Computed values

* CsLi2Cl2I in P21/m, #11: DFT-r2SCAN average volume per atom 31.7 Å3/atom
* CaMg2BiAs in P3m1: DFT-r2SCAN E_form -0.88 eV per atom
* SnAs2Se2Te2 in R3m, #160: rVV10 calculated Eg 0.00 eV
* CuAlTe2 in R3m, +4.5% uniaxial strain along [1-100]: rev-vdW-DF2 D(E) averaged from about 0.2 eV below to about 0.2 eV above EF 0.121 states/eV per atom, total energy per atom referenced to zero strain 8.625 meV atom⁻¹, σ_uniaxial (tensile > 0) 2.289 GPa
* PbLaS2F in P4/nmm, #129, using the BaLaS2F cell parameters: r2SCAN+SOC calculated minimum direct band gap 1.043 eV
* cadmoselite (CdSe), [1-100], [0001] shear strain component = +2.25%: DFT-r2SCAN total energy per atom referenced to zero strain 0.587 meV atom⁻¹, shearing stress (τ) 0.289 GPa
* TeSe2 in C2: HSE06+D3 a-axis length 8.020 Å, cell length b 4.376 Å, c lattice constant 5.208 Å, crystallographic density Dx 5.190 g/cc, mean nearest-neighbor separation 2.441 Å, lattice parameter β (conventional cell) 91.42 °
* Cd2HfO4 in C2/m, #12, +0.75% (001) biaxial strain: DFT-r2SCAN (remark: without LO-TO splitting) maximum zone-center phonon frequency (no LO-TO splitting) 678 1/cm